Computed values

When one impact of a neutral 15 eV Ar atom on chlorinated monoclinic HfO₂(-111) (2.3 terminal Cl nm⁻², 6.9 bridging Cl nm⁻²) (incident along the normal, aimed at a point 0.1 Å from the middle of the widest gap between the top atoms, on a line that passes 0.14 Å from O 0.6 Å below the top and 1.89 Å from Hf 0.1 Å below the top, slab at 0 K, depths below the host's highest atom, negative above it) is calculated with r2SCAN molecular dynamics (remark: the total energy wasn't well conserved; one trajectory, not a mean), the gain in potential energy (at 1.3 fs) is -0.02 eV, the gain in potential energy (at 8.9 fs) is 0.04 eV, the gain in potential energy (at 16.6 fs) is 0.44 eV, the gain in potential energy (at 24.3 fs) is 1.74 eV, the gain in potential energy (at 32.3 fs) is 3.90 eV and the gain in potential energy (at 43.1 fs) is 6.14 eV.